Computed values

Compound, System, Functional, Remark, Result
bare (001)-oriented monoclinic ZrO2 surface, "ordered monolayer of the sulfonic acid C12H26O3S (R-SO3H → RSO3* + H*, R = dodecyl, H* on a surface anion)", BEEF-vdW on rev-vdW-DF2 geometries, "not checked against measurements; the surface may rebuild to a lower form; a small difference, which magnifies errors; at one density or more, includes a rearrangement of the surface", differential reaction energy per molecule from 2.48 to 3.73 molecules/nm² (negative = favorable) -2.5 eV
pristine Ir(111), "ordered monolayer of the alcohol C18H38O (R-OH → RO* + ½ H2, R = octadecyl)", rev-vdW-DF2, "not checked against measurements; a thicker slab probably binds a little more strongly; a small difference, which magnifies errors", differential reaction energy per molecule from 3.93 to 4.49 molecules/nm² (negative = favorable) -0.9 eV; differential reaction energy per molecule from 4.49 to 5.24 molecules/nm² (negative = favorable) -0.7 eV